Crystal	Symmetry	Case	Functional	Calculated band gap [eV]
PtSCl₂	P-1	-	HSE06 hybrid DFT	2.8
Ag₂V	C2/m	-	DFT (PBEsol)	0.0
CdGa4P4Se	R3m	on the lattice of CdGa4As4Se	AK13	1.5
In3Al2P2Sb3	R3m	+2.4% uniaxial strain along [1-100]	r2SCAN meta-GGA	0.0
RbAlP	C2/m	+0.8% uniaxial strain along [010]	HSE06 hybrid DFT	1.2
ZrLi₂Rb₂Te₄	C222	-	CAM-B3LYP	5.0
Co₂TiGe	P4/mmm	-	HSE06 hybrid DFT	0.0
Ga₅OsU	P4/mmm	-	r2SCAN meta-GGA	0.0
C₆H₁₀N₄O	P-1	-	PBEsol+D3(BJ)	3.8
CuPd₂Ni₃	P-3m1	P = 3 GPa	DFT-LDA	0.0
Zn₄Cd₃SSe₆	Cm	+1.5% uniaxial deformation along [010]	HSE06 hybrid DFT	1.9
GaBr₂I	C2/m	-	HSE06+D3(BJ)	3.8
C₈H₁₄O₄	P1	-0.5% (010) biaxial strain	r²SCAN+D3(BJ)	5.7
sodium hexafluoroiridate(IV)	P-31m	+1% biaxial strain parallel to (0001), zero out-of-plane strain	HSE06 hybrid DFT	2.1
HMnOBr	Cmc2₁	-	DFT (PBEsol)	1.9
C₆H₅N₃OS	P2₁	P = 4 GPa	MGGAC	2.8